Calculated properties

SevenNet-l3i5 (machine-learned potential) predicts that HfMo2TiO8 (P2/m, #10) ([001] axis strained uniaxially by +1%) has an energy relative to the unstrained structure of 0.395 meV atom⁻¹ and an axial stress under uniaxial loading (tensile positive) of 1.060 GPa.
GFN1-xTB (tight binding) predicts that a sheet of WMoS4 (biaxial in-plane strain ε = +1.5%) has an energy relative to the unstrained structure of 5.090 meV atom⁻¹ and an avg. in-plane σ2D (tension > 0) of 1.741 N/m.